Calculated properties

MS-PBEl gives LaMn2GeSi [I4mm] (+1.5% biaxial strain in the (001) plane, other dimensions held) a net magnetic moment μ of 1.41 μB/atom.